neutral Si–N hydrolysis of Si(OH)$_{3}$-NHSiH$_{3}$ (Si3N4 cluster model) in water, 4 further explicit waters, in pure water, associative path by LC-ωPBE-D3(BJ)/SMD//B3LYP-D4 (remark: this method missed its lab check; the change with temperature is unreliable; ωB97M-V's Si-N barriers are far below those from measured etch rates) -> lg(k/s⁻¹) per bond from Eyring theory in pure H2O at 80 °C -1.4, lg(k/s⁻¹) per bond from Eyring theory in pure H2O at 160 °C -0.8
aqueous cleavage of the Zn-O bond of Zn(OH)(H2O)2-OIn(OH)2(H2O) (a cluster model of an oxide of In, Ga, Zn or Sn, such as IGZO or ITO) by water, 3 further explicit waters, in pure water, hydrolysis by PBE0-D3(BJ)/SMD//B3LYP-D4 (remark: this method missed its lab check; the change with temperature is unreliable; the metal has fewer neighbors than in many solids, so may react far more easily than its film; the metal may hold too few waters; ωB97M-V's barriers on metals are below measured ones; forms with a further bridge, which can be much lower, were left out) -> lg(k/s⁻¹) per bond from Eyring theory in pure H2O at 80 °C 6.5, lg(k/s⁻¹) per bond from Eyring theory in pure H2O at 160 °C 6.6